At the DD-r2SCAN level, Si incorporated on the B sublattice complexed with H in an interstitial position in zinc blende BAs (in its lowest form at each charge) (remark: not checked against measurements) shows a defect relaxation volume for q = 0 of 16.1 Å^3, a dE_f/dε for biaxial strain in the (001) plane, tension positive, q = 0 of -223 meV/%, a strain derivative of the defect formation energy for uniaxial stress along [110] (tensile strain positive), charge state 0, minimum over defect orientations of -140 meV/% and a strain sensitivity of the defect formation energy under [110] uniaxial tensile stress, signed maximum over orientations (q = 0) of -80 meV/%.
At the hybrid DFT (HSE06) level, C on O's site next to Ge on Si's site in alpha-quartz SiO2 in P3221 (in its lowest form at each charge) (remark: not checked against measurements) shows a defect relaxation volume for q = 0 of 14.5 Å^3.
According to DD-r2SCAN, Cd incorporated on the Ga sublattice complexed with O incorporated on the P sublattice in zinc blende GaP in F4̄3m, cubic (in its lowest form at each charge) (remark: not checked against measurements) has a defect relaxation volume for q = 0 of -8.6 Å^3, a dE_f/dε for biaxial strain in the (001) plane, tension positive, q = 0 of 56 meV/%, a strain derivative of the defect formation energy for uniaxial stress along [110] (tensile strain positive), charge state 0, minimum over defect orientations of 18 meV/% and a strain sensitivity of the defect formation energy under [110] uniaxial tensile stress, signed maximum over orientations (q = 0) of 36 meV/%.
According to DFT (PBEsol), vanadium in an interstitial position in corundum (Al₂O₃) (in the lowest form on its migration path) (remark: not checked against measurements) has a trace of the relaxation volume tensor for q = +2, EF at the VBM of 13.7 Å^3 and a relaxation volume for q = +2, EF at the CBM of 30.1 Å^3.